DFT results

formula	symmetry	theory	calculated Eg [eV]
Ca4P2BrCl	I-4, tetragonal	DFT-HSE06	2.00